Within r²SCAN, LaCu2Sn2 [P4/nmm] is found to have a spectral width of the hyperbolic region of 0.00 eV, a C*ab of 2, a color coordinate L* of 77, a CIELAB a* of 0.00, a b* color value (+ yellow, − blue) of 2 and a minimum plasma energy over polarizations of 3.61 eV.
Within r²SCAN, Pd9Ti7Sb9 [C2] is found to have a crystal density of 7.56 g/cm³, an energy relative to the most stable decomposition products of 8 meV atom⁻¹, an atomisation energy per atom of 4.35 eV per atom and a DOS at the Fermi level of 0.42 per eV per atom.